Computed values

Crystal  Case  Functional  Remark  Segregation energy from a substitutional site in bulk TiSi2 (negative if bound) [eV]
W replacing Si at the (131) twin boundary in C54-phase TiSi₂  one solute atom per 0.73 nm², substituted for Si lying 1.4 Å from the boundary plane, a and c taken as the shortest and longest axes  r2SCAN  not checked against measurements  -0.55